GdBiO4 (space group P21/c); r2SCAN; average Bader charge of Gd 2.22 e; average Bader charge of Bi 2.62 e; average Bader charge of O -1.21 e